GaP (F-43m), in shear on (111) along [-1-12], other stresses relaxed; r²SCAN (remark: on a coarse k-mesh that may miss the band edges); Eg at σ_max(r2SCAN): 0.00 eV
aqueous reduction half-cell reaction [WOF2(OH)(H2O)2] + H⁺ + e⁻ ⇌ [WF2(OH)2(H2O)2]; r2SCAN-D4/SMD//B3LYP-D4 with 12 explicit outer waters (remark: the method's mean absolute error on like measurements is 0.30 V); standard potential E° vs. SHE: -1.02 V
a bilayer of SnSSe (Se-Sn-S from the bottom) on ZrS2 in AbC BcA stacking, sites lettered from the bottom, anions in capitals, strained to a common lattice; HSE06-D3(BJ) on r2SCAN+rVV10 geometries (remark: not checked against measurements); potential step ΔV (upper minus lower vacuum): -348.7 mV
CH3CHCHC* → CH2CHCHC* + H* on the Ni/Si-terminated NiSi(010) surface (lattice parameters b < a < c); r2SCAN+rVV10//rev-vdW-DF2 (remark: the same calculation in rev-vdW-DF2 missed its lab check); activation barrier relative to the adsorbed reactant: 1.14 eV
elemental tantalum (Ta) (Im-3m, cubic), randomly distributed substitutional Zn on Ta sites, 3.0 defects per 100 lattice sites, static lattice, directionally averaged; PBEsol + Kubo-Greenwood; residual (zero-temperature) resistivity: 15.4 micro-ohm cm; ratio of residual resistivity ρ0 to defect content: 5.1 μΩ cm per % of sites
bare rutile SnO2(110), ordered monolayer of the carboxylic acid C7HF5O2 (R-COOH → RCOO* + H*, R = pentafluorophenyl, H* on a surface anion), 2.33 molecules per nm², 1 per cell; rev-vdW-DF2 (remark: this kind of calculation missed its lab check; sensitive to the slab's thickness; such changes were mostly too negative); change in work function after coating, taken as the vacuum-level step with band bending neglected: -1.28 eV
non-crystalline Ga2O3, O atom (bonded to 3 Ga at 1.84 to 1.89 Å) (the 2nd highest in coupling of 4 such), pristine structure from quench run 5; HSE06 on r2SCAN geometries (remark: such values missed their lab check; a learned potential made the glass); oxygen-17 quadrupolar coupling C_Q: 6.17 MHz
ZrO2(001) (monoclinic, hydroxylated, bridging OH at 7.5 nm⁻²), C atom (in C4H10Al; bonded to 3 H and C; one of 2 alike) of the adsorbed product of the step O-H* + AlEt3 → O-AlEt2* + C2H6, θ = 0.93 nm⁻²; r2SCAN ΔSCF on r2SCAN+rVV10 geometries (remark: not checked against measurements; the product may have lower forms); C 1s core-level shift with respect to C bound to 3 H and one C in gas-phase triethylaluminum: -1.17 eV; initial-state part of the C 1s binding-energy shift relative to C bonded to 3 H and C in gas-phase AlEt3: -0.17 eV; CLS_FS of C 1s with respect to C bonded to 3 H and C in gaseous AlEt3: -1.00 eV
carbon (C) (Fd-3m, cubic), substitutional Co impurity (Co_{C}), -2 charge state with 3 unpaired e⁻; HSE (remark: its small supercell probably lowers the symmetry; from a small supercell, whose images affect the defect strongly); minimum principal value of the onsite force-constant tensor Φii of the cobalt atom: 40.1 eV/Å²; intermediate principal value of the onsite force-constant tensor Φii of the cobalt atom: 40.6 eV/Å²; on-site spring constant k_max of cobalt in the direction of greatest stiffness: 40.6 eV/Å²
quartz (silicon(IV) oxide) (P3221, trigonal), complex formed by a Li interstitial defect and a Zr-for-Si substitution (Li_{i}–Zr_{Si}), charge 0, spin 1/2, about C2 symmetry, nucleus: Zr with 4 O at 1.95 to 2.08 Å, part of the defect and with the most spin; HSE; net spin within the atom's Voronoi cell: 0.694 electrons; integrated s spin density inside the atomic PAW sphere: 0.093 electrons; site-projected net spin of p character (PAW sphere): -0.003 electrons; d-orbital spin population in the atom's PAW sphere: 0.445 electrons; f component of the site's PAW-sphere spin magnetisation: 0.001 electrons
Cu(111) with no preadsorbed species, band of the symmetric Si-C stretch of CH3 bonded to Si (one mode per cell) at the reacting site after the step SiMe3(NMe2) → SiMe3* + NMe2*, in-plane cell area of 0.9 nm²; r2SCAN+rVV10 (remark: such values missed their lab check in r2SCAN+rVV10; the product may have lower forms); harmonic frequency ω: 609 cm-1; ν̃_harm with H replaced by ²H: 554 cm-1
chd adsorbed on Ru(0001) precovered with 1.3 cod per nm², 1.59 nm² cell, chd: 1,3-cyclohexadiene, cod: 1,5-cyclooctadiene; RPBE//rev-vdW-DF2 (remark: the same calculation in rev-vdW-DF2 missed its lab check on clean surfaces; an adsorbed state may be short-lived; the clean surface's cell may differ in width); adsorption energy difference from the bare surface (positive if weaker): 0.46 eV
Ge on Mo's site in amorphous MoN, mean over sites; RPBE on r2SCAN geometries (remark: not checked against measurements; a learned potential made the glass; sites were chosen for an easy hop of the host's atom); binding energy to a neighboring Mo vacancy (positive = attractive): 0.39 eV
aluminium nitride (AlN) (F-43m, cubic), fully relaxed (111)[1-10] shear deformation; GGA-PBEsol (remark: the same calculation in r2SCAN missed its lab check); ideal shear strength (first maximum of the true stress): 12.1 GPa
gaseous HfO(OH)2, name: dihydroxooxohafnium; G0W0@ωB97X-D3(BJ)//ωB97X-D3(BJ) (remark: not checked against measurements); ionization energy of occupied level 1, counted from the highest, degenerate levels grouped: 10.4 eV; ionization energy of occupied level 2, counted from the highest, degenerate levels grouped: 10.5 eV; ionization energy of occupied level 3, counted from the highest, degenerate levels grouped: 10.6 eV; ionization energy of occupied level 4, counted from the highest, degenerate levels grouped: 11.7 eV; ionization energy of occupied level 5, counted from the highest, degenerate levels grouped: 12.2 eV; ionization energy of occupied level 6, counted from the highest, degenerate levels grouped: 12.7 eV
Ga-Zn-O in the amorphous phase (Ga:Zn at. ratio 1:2), Ga atom (bonded to 4 O; to 5 O without the defect; 3.43 Å from the defect) at an O vacancy holding one H (charge -1; as H on metal; the missing O was bonded to 1 Ga and 2 Zn; nearest metals Zn at 1.3 Å, Zn at 2.0 Å, Ga at 2.7 Å, Ga at 3.2 Å and Ga at 3.4 Å); r²SCAN (remark: not checked against measurements; a learned potential made the glass; metals trap two of the electrons, and in HSE06 such forms are almost never as stable as charge +1; without the cell's charged background, about 0.2 eV higher per unit of positive charge; with the core hole its sign may differ); initial-state gallium 1s core-electron binding energy minus its mean value in the film without defects: -0.07 eV; ΔEB(Ga 1s, initial state) with respect to the same site in the defect-free cell: -0.13 eV